formula	space group	system	theory	remark	shortest Ag–Te bond length, q = -1 [Å]
Mg3CdTe4	No. 215	Ag in an interstitial position (Ag_i), ordered phase of the alloy	HSE06	the guest may have taken a host atom's site	2.70